{"formula": "VMgN₂", "sg": "P6₃/mmc", "case": "with the lattice vectors of MgMoN₂", "xc": "DFT (PBEsol)", "electronic density of states near the Fermi level (within about 0.2 eV) [states/eV per atom]": 0.371, "spin polarization around the Fermi energy [%]": -45.85, "maximum site-projected spin moment [Bohr magnetons]": 0.517}
{"formula": "Zr₃MgO", "sg": "Cmcm", "xc": "TM", "electronic density of states near the Fermi level (within about 0.2 eV) [states/eV per atom]": 0.611}
{"formula": "FeIrLuB₂", "sg": "I4̄m2", "xc": "r²SCAN+rVV10", "electronic density of states near the Fermi level (within about 0.2 eV) [states/eV per atom]": 0.503}
{"formula": "CoRu₄Zr₅", "sg": "P4/mmm", "case": "P = 12 GPa", "xc": "r2SCAN meta-GGA", "remark": "doubtful", "electronic density of states near the Fermi level (within about 0.2 eV) [states/eV per atom]": 0.387}
{"formula": "ZrSeTe", "sg": "P3m1", "case": "biaxial ε∥ = +1.2%, (0001) plane", "xc": "optB88-vdW", "electronic density of states near the Fermi level (within about 0.2 eV) [states/eV per atom]": 0.201}
{"formula": "HfN (hafnium nitride)", "sg": "P6₃/mmc", "case": "-2.25% [0001] uniaxial strain, lateral dimensions fixed", "xc": "MS-PBEl", "electronic density of states near the Fermi level (within about 0.2 eV) [states/eV per atom]": 0.230, "strain energy per atom [meV per atom]": 11.37, "applied uniaxial stress (σ > 0 for tension) [GPa]": -13.83}
{"formula": "Re₃S₄Se₂", "sg": "P3m1", "xc": "r²SCAN+D3(BJ)", "electronic density of states near the Fermi level (within about 0.2 eV) [states/eV per atom]": 0.905}
{"formula": "Sn₂InPd₃", "sg": "P6̄m2", "case": "P = 2 GPa", "xc": "r2SCAN meta-GGA", "electronic density of states near the Fermi level (within about 0.2 eV) [states/eV per atom]": 0.445}
{"formula": "Fe3CoPt2Ni2", "sg": "Pmmm", "xc": "TM", "electronic density of states near the Fermi level (within about 0.2 eV) [states/eV per atom]": 0.603, "spin polarization around the Fermi energy [%]": -41.76, "maximum site-projected spin moment [Bohr magnetons]": 2.877}
{"formula": "In₂ZnTi", "sg": "P4/mmm", "xc": "r2SCAN meta-GGA", "electronic density of states near the Fermi level (within about 0.2 eV) [states/eV per atom]": 0.314, "mean magnitude of the group velocity on the Fermi surface [10⁵ m/s]": 6.225, "arithmetic mean of the Voigt and Reuss shear moduli [GPa]": 55.07, "aggregate Young's modulus Y (VRH) [GPa]": 138.2, "stiffness matrix element C11 [GPa]": 170.9, "stiffness matrix element C12 [GPa]": 54.82}
{"formula": "PtRu₉", "sg": "P6̄m2", "xc": "DFT (PBEsol)", "electronic density of states near the Fermi level (within about 0.2 eV) [states/eV per atom]": 0.852}
{"formula": "Mg2Pt2ZnIn", "sg": "P-4m2", "case": "at 2 GPa", "xc": "HSE06 hybrid DFT", "electronic density of states near the Fermi level (within about 0.2 eV) [states/eV per atom]": 0.325}
{"formula": "C11b AlCr₂", "sg": "I4/mmm", "case": "ε_[001] = +1%, uniaxial", "xc": "DFT (PBEsol)", "electronic density of states near the Fermi level (within about 0.2 eV) [states/eV per atom]": 0.863, "mean magnitude of the group velocity on the Fermi surface [10⁵ m/s]": 2.728, "strain energy per atom [meV per atom]": 0.877, "applied uniaxial stress (σ > 0 for tension) [GPa]": 2.341}
{"formula": "InCuCo", "sg": "I4mm", "case": "P = 8 GPa", "xc": "r2SCAN meta-GGA", "electronic density of states near the Fermi level (within about 0.2 eV) [states/eV per atom]": 0.474, "mean magnitude of the group velocity on the Fermi surface [10⁵ m/s]": 3.993}
{"formula": "HfO (hafnium monoxide)", "sg": "P6̄2m", "case": "ε_[112̄0] = -1%, uniaxial", "xc": "r²SCAN-L", "electronic density of states near the Fermi level (within about 0.2 eV) [states/eV per atom]": 0.018}
{"formula": "B19 MoRh", "sg": "Pmma", "xc": "WC", "electronic density of states near the Fermi level (within about 0.2 eV) [states/eV per atom]": 0.799, "mean magnitude of the group velocity on the Fermi surface [10⁵ m/s]": 5.034}
{"formula": "In2AlBN4", "sg": "P-6m2", "xc": "DFT-LDA", "electronic density of states near the Fermi level (within about 0.2 eV) [states/eV per atom]": 0.034}
{"formula": "Sn₂Pt₃NiLa₄", "sg": "Cm", "case": "biaxial ε∥ = -1%, (010) plane", "xc": "v2-sregTM", "electronic density of states near the Fermi level (within about 0.2 eV) [states/eV per atom]": 0.712}
{"formula": "Mo₄Ti₅", "sg": "P3̄m1", "xc": "HSE03", "electronic density of states near the Fermi level (within about 0.2 eV) [states/eV per atom]": 0.865}
{"formula": "In₄GaAsSb₄", "sg": "R3m", "xc": "r2SCAN meta-GGA", "electronic density of states near the Fermi level (within about 0.2 eV) [states/eV per atom]": 0.059}
{"formula": "CuNiSn", "sg": "P-62m", "case": "on the lattice of PdNiSn", "xc": "HSE06 hybrid DFT", "electronic density of states near the Fermi level (within about 0.2 eV) [states/eV per atom]": 0.389}
{"formula": "Hf5Ga2C3", "sg": "R-3m", "case": "-1.6% biaxial strain in the (10-10) plane", "xc": "DFT (PBEsol)", "electronic density of states near the Fermi level (within about 0.2 eV) [states/eV per atom]": 0.263, "strain energy per atom [meV per atom]": 9.174, "⟨σ∥⟩ (tension positive) [GPa]": -6.069}
{"formula": "In₈Cd", "sg": "I4/mmm", "case": "P = 2 GPa", "xc": "DFT (PBEsol)", "electronic density of states near the Fermi level (within about 0.2 eV) [states/eV per atom]": 0.412}
{"formula": "Sc5Pt4Mg", "sg": "P4/mmm", "xc": "r2SCAN meta-GGA", "electronic density of states near the Fermi level (within about 0.2 eV) [states/eV per atom]": 0.566}
{"formula": "W", "sg": "Im-3m", "case": "-2.25% uniaxial strain along [111], other dimensions held", "xc": "HSE06 hybrid DFT", "electronic density of states near the Fermi level (within about 0.2 eV) [states/eV per atom]": 0.282, "mean magnitude of the group velocity on the Fermi surface [10⁵ m/s]": 10.39}
{"formula": "TiMgH₆", "sg": "R3̄", "xc": "WC", "electronic density of states near the Fermi level (within about 0.2 eV) [states/eV per atom]": 0.244}
{"formula": "W₃Ta₂C₂N₃", "sg": "Amm2", "xc": "LDA (VWN)", "electronic density of states near the Fermi level (within about 0.2 eV) [states/eV per atom]": 0.192}
{"formula": "PdTa₃", "sg": "Pm3̄n", "xc": "AM05", "electronic density of states near the Fermi level (within about 0.2 eV) [states/eV per atom]": 1.050}
{"formula": "Ga₂NiFe₄", "sg": "R3̄m", "xc": "PBEsol+SOC", "electronic density of states near the Fermi level (within about 0.2 eV) [states/eV per atom]": 0.464, "maximum site-projected spin moment [Bohr magnetons]": 2.185, "largest single-atom μ_orb (magnitude) [Bohr magnetons]": 0.050}
{"formula": "Ni₄HfS₄", "sg": "I4̄2m", "case": "biaxial ε∥ = -0.5%, (110) plane", "xc": "r²SCAN+rVV10", "electronic density of states near the Fermi level (within about 0.2 eV) [states/eV per atom]": 0.808, "strain energy per atom [meV per atom]": 0.395, "⟨σ∥⟩ (tension positive) [GPa]": -0.671}
{"formula": "FeCuSbAsS6", "sg": "R3", "xc": "r²SCAN-L", "electronic density of states near the Fermi level (within about 0.2 eV) [states/eV per atom]": 0.480, "spin polarization around the Fermi energy [%]": -6.08, "maximum site-projected spin moment [Bohr magnetons]": 0.593}
{"formula": "Al₂Ga₂Lu", "sg": "I4/mmm", "case": "(001) biaxial strain, ε∥ = +2%, ε⊥ = 0", "xc": "r²SCAN-L", "electronic density of states near the Fermi level (within about 0.2 eV) [states/eV per atom]": 0.426, "strain energy per atom [meV per atom]": 6.759, "⟨σ∥⟩ (tension positive) [GPa]": 3.318}